Calculated properties

[GGA-PBEsol] amorphous SiO2 surface model (OH coverage = 4.1 nm⁻²), band of the rock of CH3 bonded to C (2 modes per cell) at the reacting site after the step O-H* + SiMe3(NEt2) → O-SiMe2(NEt2)* + CH4, slab model with a cell area of 1.5 nm² (remark: not checked against measurements; one small patch, and a learned potential made the glass; the product may have lower forms): surface-normal component of the infrared intensity per cell = 2.7 km/mol